DFT results

CdZn₂Se₃ (P3m1, No. 156), P3m1 order with 17% unlike pairs by r2SCAN meta-GGA -> formation energy -0.79 eV/atom
MnFe₅Sn₂Ge₂ (Cm, No. 8) by MACE-MPA-0 (machine-learned potential) -> formation energy -0.02 eV/atom
TaVO₅ (I4mm, No. 107) by DFT-LDA -> formation energy -2.69 eV/atom
AuGaSe₂ (P3m1, No. 156) by DFT (PBEsol) -> formation energy -0.19 eV/atom
In4PAs2Sb (Aem2) by PET-OMat-S+D3(BJ) (machine-learned potential) -> formation energy -0.12 eV/atom
In₄P₃Sb (Amm2, No. 38) by PBE+D3 (remark: doubtful: it includes the strain energy of another functional's geometry) -> formation energy -0.19 eV/atom
TaMoSe4 (Pm) by rev-vdW-DF2 -> formation energy -0.74 eV/atom
ScTi₂FeO₆ (R3, No. 146) by WC (remark: doubtful: it includes the strain energy of another functional's geometry) -> formation energy -2.76 eV/atom
Li2CuAl3O6 (C2/m) by DFT (PBEsol) (remark: doubtful: it includes the strain energy of another functional's geometry) -> formation energy -2.41 eV/atom
ScAsO₄ (I4̄, No. 82) by DFT (PBEsol) -> formation energy -2.21 eV/atom
BaSrTi2O6 (P4mm) by SevenNet-0 (machine-learned potential) -> formation energy -3.16 eV/atom
YHfC₂ (R3̄m, No. 166) by r2SCAN+SOC -> formation energy -0.65 eV/atom
Ta2NiSe5, sheet by DFT (PBEsol) -> formation energy -0.73 eV/atom
Mn₃NiN (Pm3̄m, No. 221) by SevenNet-l3i5 (machine-learned potential) -> formation energy -0.20 eV/atom
Hf5NbC2N4 (P-3m1) by DFT (PBEsol) -> formation energy -1.62 eV/atom
Ga2PN (Ima2), C2 order by PBE+D3 (remark: doubtful: it includes the strain energy of another functional's geometry) -> formation energy -0.25 eV/atom